Simulation summary

CuCo2O4 (space group Fd-3m), -0.8% biaxial strain in the (001) plane / PBE / theoretical density: 6.110 g/cc / average nearest-neighbour interatomic distance: 1.921 Å / shortest center-to-vertex distance in the O coordination polyhedron: 1.913 Å / first-shell O bond distance (max.): 1.965 Å / out-of-plane strain normal to (001): 1.124 %